Computed values

the gas-phase dissociation RuCpMe⁺ → RuCp⁺ + CH3 / ωB97M-V//ωB97X-D3(BJ) (remark: not checked against measurements) / energy change on dissociation at 0 K: 1.71 eV
single Mo adatom on the Cu_0.75Pt_0.25 top layer of Cu(111) / DFT (PBEsol) (remark: the same calculation in r2SCAN+rVV10 missed its lab check on metal adatoms; the added element's arrangement is assumed) / atomic adsorption energy with respect to the isolated atom (negative means binding): -3.120 eV
Sn(tBu)(NMe2)3 adsorbed on α-cristobalite SiO2(101) with 4.9 single silanols per nm², coverage 0.61 per nm², intact / r²SCAN+rVV10 / net Bader charge of the adsorbate: 0.18 e / vacuum-level change caused by the adsorbate: -0.83 eV
pre-fluorinated wurtzite ZnO(10-10) (rearranged, F-bearing) that has lost 0.7 O/nm² and gained 2 F in place of each lost atom, reaction O(surface) + F2(g) → 2 F(surface) + 1/2 O2(g), 1.34 nm² cell / rev-vdW-DF2//r²SCAN+rVV10 (remark: not checked against measurements; a rebuilt layer, which a real surface needn't reach) / ΔE_r averaged over coverage from 0 to this value: -4.22 eV
metathesis reaction WCl6 + Si2H6 → WHCl5 + SiH3SiH2Cl in the gas phase / transition-state theory with Eckart tunneling on PBE0-D3(BJ)//ωB97X-D3(BJ) (remark: not checked against measurements; part of the path wasn't followed, so the barrier may be higher) / common logarithm of the high-pressure limiting rate coefficient in cm³ molecule⁻¹ s⁻¹ at 100 °C: -25.5 / common logarithm of the high-pressure limiting rate coefficient in cm³ molecule⁻¹ s⁻¹ at 200 °C: -23.0 / common logarithm of the high-pressure limiting rate coefficient in cm³ molecule⁻¹ s⁻¹ at 300 °C: -21.4 / common logarithm of the high-pressure limiting rate coefficient in cm³ molecule⁻¹ s⁻¹ at 400 °C: -20.2
clean tungsten (110) surface, reaction Ta(NMe2)5 → Ta(NMe2)4* + NMe2* (Ta(NMe2)5 = pentakis(dimethylamido)tantalum) at a full inhibitor layer of acetic acid (bound by AcOH → C2H3O2* + ½ H2; 7.4 per nm²), 1.48 nm² cell, gas at 10 Pa / transition-state theory on optB88-vdW//r²SCAN+rVV10 (remark: not checked against measurements; a surface atom is drawn up, over an unknown barrier; from a constrained structure, not a true saddle; the inhibitors move aside, over an unknown barrier; with estimated vibrations) / k_B T² d ln k/dT for the reaction from the adsorbed state at 250 °C: 7.36 eV / lg(k/s⁻¹) for the reaction starting from the adsorbed state, 250 °C: -61.3 / base-10 logarithm of the reactive sticking coefficient, 250 °C: -74.0
monoclinic HfO2 (P21/c), Hf-site Zr (ZrHf), charge -1, spin 1/2, about C1 symmetry, nucleus: Zr with 7 O at 2.11 to 2.30 Å, part of the defect and with the most spin / HSE06 hybrid DFT (remark: hardly checked against measurements for such a metal; much of the isotropic part may be the PAW potential's error; the isotropic part is numerically unsure by about 3 MHz; the orbital term is left out, and may be large; the isotropic part lacks core polarization) / ⁹¹Zr Fermi contact term A_iso: 78.7 MHz
amorphous Al2O3 film surface with an areal OH density of 7.2/nm², reaction [C2H3O2]* + WCl5 → Cl* + [C2H3O2]WCl4* at a full inhibitor layer of acetic acid (bound by AcOH + OH* → C2H3O2* + H2O; 5.4 per nm²), less one molecule per cell,, 1.11 nm² cell / optB88-vdW//r²SCAN+rVV10 (remark: not checked against measurements; from a constrained structure, not a true saddle; one patch of a glass that a learned potential made; the reference layer relaxed to a lower form; the slab has a lower form) / E_TS relative to the separated reactants: 0.08 eV / surface reaction barrier starting from the adsorbed state: 1.79 eV
amorphous Si3N4 with 4.3 NH2 and 4.3 NH per nm², ethanethiol adsorbed, 1.16 nm² cell / r²SCAN+rVV10 (remark: not checked against measurements; one patch of a glass that a learned potential made; the slab has a lower form) / non-dissociative adsorption energy (negative if bound): -0.67 eV
clean InN(0001)-(2×2) with In adatoms, reaction SiH4(g) → SiH3* + H* (dissociative adsorption; SiH3 goes to the In adatom and H to the In rest atom) at an adatom and the nearest rest atom (bare In and bare In), 1.30 nm² cell / RPBE//r²SCAN+rVV10 (remark: not checked against measurements; its electronic state is in doubt; other bonds change too) / reaction energy with the separated reactants as the zero of energy, to the product: -0.05 eV
the second transition state in the aqueous oxidation of the Si-H bond of Si(SiH3)(CH3)(OH)-H (a cluster model of silicon with carbon) by H2O2, 3 further explicit waters, etchant at 1 mol/L, multistep oxidation; at this point: H-O forms, Si-H breaks, O-O breaks and H transfer / B3LYP-D4/C-PCM / Si–H_LG distance (LG: leaving group): 1.574 angstrom / magnitude of the imaginary vibrational frequency: 399 1/cm
bixbyite In2O3 (Ia-3), complex of H in an interstitial position and a native O interstitial (H(i)–O(i)), charge 0, spin 1/2, about C1 symmetry, nucleus: O with 4 In at 2.12 to 2.26 Å and 1 O at 2.42 Å, 2.42 Å from the atom with the most spin / PBEsol on HSE06 geometries (remark: this charge is never the stable one) / ¹⁷O A_iso: -22.5 MHz / anisotropic part b of the ¹⁷O hyperfine interaction (A∥ = a_iso + 2b): -25.0 MHz / nuclear quadrupole coupling constant of ¹⁷O: -1.87 MHz / site spin magnetisation (Voronoi-cell integration): 0.154 electrons
gaseous FeCp(CO)2, name: dicarbonyl(cyclopentadienyl)iron / PBE0-D3(BJ)//ωB97X-D3(BJ) / ionization energy (adiabatic): 7.00 eV
antipolar orthorhombic (Pbca) ZrO2 with La on 12.5% of the cation sites and compensating vacancies on 3.12% of the O sites, with the dopants filling adjacent cation planes in turn, normal to the polar phase's c axis, stress-free, Zr28La4O62 cell / DFT (PBEsol) (remark: not checked against measurements; the antipolar phase is strongly distorted) / computed bandgap (counting any defect levels): 3.61 eV
a-InGaZnO4 obtained at a quenching rate of 270 K ps⁻¹, O atom (neighbours Ga at 1.82 Å (which has 4 O), In at 2.10 Å (5 O), In at 2.45 Å (6 O)), defect-free, quenched sample 4, rearranged to a lower form, 1 eV broadening, energy scale calibrated to ZnO's measured peak / r²SCAN with a full core hole (remark: such values missed their lab check; a learned potential made the glass) / X-ray absorption onset E_onset at the O K edge (0.25 Mb criterion): 531.23 eV / absorption-weighted mean photon energy ⟨E⟩ at the O K edge from 528 to 548 eV: 538.32 eV / E_peak (O K-edge XAS, peak 1 of 4): 533.4 eV / O K-edge absorption peak energy (2nd of 4 peaks): 536.7 eV / energy of the 3rd of 4 peaks in the O K-edge XAS spectrum: 538.4 eV / position of the 4th of 4 absorption peaks at the O K edge: 547.3 eV
HI adsorbed on the Co/Si termination of CoSi(100) / rev-vdW-DF2 (remark: this method missed its lab check) / adsorption energy (negative values indicate binding): -0.77 eV
reaction CH3CHCH(a) → CH2CHCH(a) + H(a) on δ-Ni2Si(100), Ni termination, b < a < c axis convention / harmonic transition-state theory on r²SCAN+rVV10//rev-vdW-DF2 (remark: the same calculation in rev-vdW-DF2 missed its lab check on barriers) / log10(k_1/s⁻¹), forward step, T = 200 °C: 5.4 / log10(k_1/s⁻¹), forward step, T = 300 °C: 6.6 / log10(k_1/s⁻¹), forward step, T = 400 °C: 7.4 / log10 of the reverse rate constant in s⁻¹ at 300 °C, per site at unit coverages: 9.0
NiAl (Pm-3m), step along [1-10] on the (110) surface, unreconstructed, one layer high, from the vicinal (4 4 -1) surface with terraces 11.4 Å wide, lowest-energy edge termination in PBEsol at midway chemical potentials, whose least coordinated atom is Al with 7 neighbours, with 0.5 more Al atoms per period than the crystal and its terraces would have, for the Al atom with 7 neighbours within 2.98 Å / DFT (PBEsol) / displacement Δz from the ideal bulk site along the outward normal of the vicinal surface: -0.12 angstrom / mean signed deviation of bond lengths from their bulk values: -1.5 %
Ge(100)-(2×1), with one F on each dimer atom, etch step (*Ge)GeF3 + HF(g) → *GeH + GeF4(g) (HF breaking the last Ge-Ge back bond; once the site has reacted with 2 F2), 1.28 nm² cell / RPBE//r²SCAN+rVV10 (remark: not checked against measurements) / E_ads = E(surface + reactant) − E(surface) − E(reactant): -0.16 eV
the gas-phase reaction Y(dmap)3 + H2O → Y(OH)(dmap)2 + Hdmap, dmap: 1-dimethylamino-2-propoxo / PBE0-D3(BJ) (remark: not checked against measurements; the saddle lies below the separated products; the reactants first form a complex; the barrier from the reactants' complex may be much higher) / ΔH‡ (298 K), one step, relative to separated reactants: -55.8 kJ/mol / entropy of the transition state relative to the separated reactants at 298 K and 1 bar, single step: -168 J/(mol K)
clean ruthenium (0001) surface, reaction Ru(chd)(CO)3 → Ru(chd)(CO)3* (between the inhibitors; Ru(chd)(CO)3 = tricarbonyl(1,3-cyclohexadiene)ruthenium) at a full inhibitor layer of ethanol (bound by EtOH → C2H5O* + ½ H2; 5.7 per nm²), less one molecule per cell,, 1.57 nm² cell, gas at 10 Pa / transition-state theory on rev-vdW-DF2//r²SCAN+rVV10 (remark: not checked against measurements; from a constrained structure, not a true saddle; the top may be a constrained point on the way into the layer; with estimated vibrations) / lg(k/s⁻¹) for the reaction starting from the adsorbed state, 250 °C: -0.6
clean RuAl(110) surface, Cl atom (in Cl2Si; bonded to Si) of reacted SiCl4 (split into Cl2Si (on Ru) and 2 × Cl (on Al and Ru)), coverage 1.00 per nm² / r²SCAN ΔSCF on r²SCAN+rVV10 geometries (remark: its lab check passed, but had no case like this; other products may be lower) / Cl 2p3/2 core-electron binding energy (CEBE) from E_F on a scale anchored to one measured line: 199.25 eV
diamond cubic Si (Fd-3m), interstitial vanadium (V, which isn't a vacancy), net spin 4 μB at charge +1 and 5 μB at charge 0 / HSE06 hybrid DFT (remark: the spin is unsure; this level is far from its measurements; such values missed their lab check) / Franck–Condon shift d_FC in charge state +1, from the geometry of charge state 0: 0.03 eV / S (q = +1, from the q = 0 geometry): 1.0 / effective phonon energy ħΩ in charge state +1, along the +1/0 configuration coordinate: 31 meV / Franck–Condon shift d_FC in charge state 0, from the geometry of charge state +1: 0.03 eV / S (q = 0, from the q = +1 geometry): 0.99 / effective phonon energy ħΩ in charge state 0, along the +1/0 configuration coordinate: 31 meV
gaseous Ru(CH2CHCH2)2(cod), 10 Pa in 100 Pa of N2, cod: 1,5-cyclooctadiene / unimolecular rate theory on PBE0-D3(BJ) (remark: the same calculation in ωB97M-V missed its lab check on main-group rates; faster routes may be missing) / upper bound on the total one-step unimolecular decomposition rate constant, as log10(k/s⁻¹), at 100 °C: -10.0 / upper bound on the total one-step unimolecular decomposition rate constant, as log10(k/s⁻¹), at 200 °C: -3.3 / upper bound on the total one-step unimolecular decomposition rate constant, as log10(k/s⁻¹), at 300 °C: 1.1 / upper bound on the total one-step unimolecular decomposition rate constant, as log10(k/s⁻¹), at 400 °C: 4.2 / temperature at which the upper bound on the total single-step unimolecular decomposition rate constant reaches 0.01 s⁻¹: 225 °C
gas-phase dissociative electron attachment e⁻ + ZnMe(SiH3) → Zn(SiH3) + CH3⁻ / B2GP-PLYP-D3(BJ)//ωB97X-D3(BJ) (remark: not checked against measurements) / 0 K thermochemical threshold energy: 2.99 eV
half-Heusler ZnNiSb, r2SCAN structure / LAK + Boltzmann transport with a constant mean free path (remark: not checked against measurements) / Δρ_⊥/ρ_0 (orbital, averaged over three axes, Bλ = 100 T·nm): 0.58 % / Δρ_⊥/ρ_0 (orbital, averaged over three axes, Bλ = 1000 T·nm): 18 % / relative resistivity change from orbital motion in a longitudinal magnetic field, averaged over three axes at Bℓ = 100 T nm: 0.54 % / relative resistivity change from orbital motion in a longitudinal magnetic field, averaged over three axes at Bℓ = 1000 T nm: 16 %
a parallel bilayer of H-MoTe2 sliding from AbA BcB to AbA CaC stacking, under a vertical pressure of 1 GPa, sites lettered from the bottom, anions in capitals / rev-vdW-DF2 (remark: not checked against measurements; sensitive to the choice of valence shells) / FK-model line energy of a shear stacking boundary: 1.094 eV/nm / line energy of a tensile domain wall in the Frenkel-Kontorova model: 1.753 eV/nm / width of a tensile stacking boundary according to the Frenkel-Kontorova model: 4.36 nm
reaction Ir(cod)Cp(g) + 5/4 CH3CH2OH(g) → Ir(s) + 13/8 cod(g) + 5/4 CH3CHO(g), cod: 1,5-cyclooctadiene / RPBE//rev-vdW-DF2 (remark: this method missed its lab check, putting depositions too far uphill) / ΔE_el for the reaction: -0.11 eV / free energy of reaction, ΔG_r, at 200 °C and a partial pressure of 1 bar for each gas: -0.79 eV / free energy of reaction, ΔG_r, at 300 °C and a partial pressure of 1 bar for each gas: -0.93 eV / free energy of reaction, ΔG_r, at 400 °C and a partial pressure of 1 bar for each gas: -1.06 eV
monoclinic (P21/c) ZrO2, clamped to the polar phase's (001) plane at -2% biaxial strain, in its own lowest orientation / r2SCAN meta-GGA (remark: not checked against measurements) / shortest axis of the pseudocubic unit cell: 4.970 angstrom / intermediate pseudo-cubic cell parameter: 5.180 angstrom / longest cell edge in the pseudocubic setting: 5.398 angstrom
the gas-phase reaction Te(iBu)Cl → TeCl + iBu / a collision-limit estimate on r²SCAN-D4//PBE0-D3(BJ) (remark: not checked against measurements; spin-orbit coupling is treated only roughly) / common logarithm of an upper bound on the high-pressure-limit rate constant in s⁻¹ at 200 °C: -3.2 / common logarithm of an upper bound on the high-pressure-limit rate constant in s⁻¹ at 300 °C: 0.7 / common logarithm of an upper bound on the high-pressure-limit rate constant in s⁻¹ at 400 °C: 3.4
gas-phase dissociative electron attachment e⁻ + BH(OEt) → BH⁻ + OEt / r²SCAN-D4//ωB97X-D3(BJ) (remark: not checked against measurements; a structure keeps a stray imaginary mode) / 0 K thermochemical threshold energy: 4.84 eV
the reaction CH2CHCHCHO* + O* → CH2CHCHCO* + OH* on Rh(211) / optB88-vdW//rev-vdW-DF2 (remark: the same calculation in rev-vdW-DF2 missed its lab check) / activation barrier with respect to the separately adsorbed reactants: 1.57 eV